Computed values

[DFT-HSE06] cubic In₂O₃, point defect Ir_In, charge +1, spin 1/2, on the In site with 6 O at a mean 2.18 Å, about Ci symmetry, nucleus: In with 6 O at 2.13 to 2.26 Å, 3.35 Å from the atom with the most spin, mean of 2 alike (remark: the isotropic part lacks core polarization): principal ¹¹⁵In hyperfine value (smallest in size) = -18.9 MHz, principal ¹¹⁵In hyperfine value (middle in size) = -19.6 MHz, principal ¹¹⁵In hyperfine value (largest in size) = -20.1 MHz
[DFT-HSE06] GaN, (Cd_Ga + In_Ga) complex, charge +1, spin 1, about C1 symmetry, nucleus: In with 4 N at 2.10 to 2.12 Å, part of the defect, 5.15 Å from the atom with the most spin (remark: the isotropic part lacks core polarization): principal ¹¹⁵In hyperfine value (smallest in size) = -76.0 MHz, principal ¹¹⁵In hyperfine value (middle in size) = -82.9 MHz, principal ¹¹⁵In hyperfine value (largest in size) = -83.8 MHz
[DFT-HSE06] rutile SnO2 (space group P42/mnm), Al on Sn's site next to In on Sn's site, charge -1, spin 1/2, about Cs symmetry, nucleus: In with 6 O at 2.11 to 2.31 Å, part of the defect, 2.31 Å from the atom with the most spin (remark: the isotropic part lacks core polarization): principal ¹¹⁵In hyperfine value (smallest in size) = -48.0 MHz, principal ¹¹⁵In hyperfine value (middle in size) = -48.6 MHz, principal ¹¹⁵In hyperfine value (largest in size) = -54.5 MHz
[DFT-HSE06] monoclinic InGaZnO₄ (space group P2/m, No. 10), point defect W_In, Ga and Zn ordered in rows, charge +2, spin 1/2, on the In site with 6 O at a mean 2.19 Å, about Ci symmetry, nucleus: In with 6 O at 2.13 to 2.30 Å, 3.34 Å from the atom with the most spin, mean of 2 alike (remark: sensitive to the k-mesh; the isotropic part lacks core polarization): principal ¹¹⁵In hyperfine value (smallest in size) = 39.0 MHz, principal ¹¹⁵In hyperfine value (middle in size) = 39.3 MHz, principal ¹¹⁵In hyperfine value (largest in size) = 41.1 MHz